First-principles data

EAM (force field) predicts that TiAu4 (I4/m) (+2% biaxial strain in the (001) plane, other dimensions held) has a strain energy of 12.40 meV/atom and a mean in-plane normal stress in the tension-positive convention of 5.405 GPa. HSE predicts that Chevrel-phase Mo$_3$Te$_4$ ((11-20) biaxial strain, ε = +1.6%) has a strain energy of 0.713 meV/atom and a mean in-plane normal stress in the tension-positive convention of 0.550 GPa. MACE-MPA-0 (machine-learned potential) gives tetragonal HfFeAl$_5$ (P4/mmm, #123) ((110) biaxial strain, ε = -1.2%) a strain energy of 4.129 meV/atom and a mean in-plane normal stress in the tension-positive convention of -3.543 GPa. optPBE-vdW predicts that hexagonal BaAl$_2$O$_4$ (barium monoaluminate) (P6$_3$22, #182) ((0001) biaxial strain, ε = +1.2%) has a strain energy of 2.183 meV/atom and a mean in-plane normal stress in the tension-positive convention of 2.096 GPa. GGA-PBEsol predicts that Bi2TeO6 (Aea2) (-0.75% biaxial strain in the (001) plane) has a strain energy of 1.264 meV/atom and a mean in-plane normal stress in the tension-positive convention of -1.648 GPa. SevenNet-l3i5 (machine-learned potential) predicts that Ti2GeN (P63/mmc) (+6.75% shear strain between [0001] and [1-100]) has a strain energy of 11.91 meV/atom and a σ$_{shear}$ of 4.331 GPa. MACE-MPA-0+D3(BJ) (machine-learned potential) gives SnZrO3 (P4mm) (+1% uniaxial strain along [110]) a strain energy of 0.575 meV/atom and a σ (uniaxial, tension positive) of 1.247 GPa. r²SCAN predicts that Ca8Co (Fm-3m) (-1.5% uniaxial strain along [110]) has a strain energy of 0.847 meV/atom and a σ (uniaxial, tension positive) of -0.487 GPa.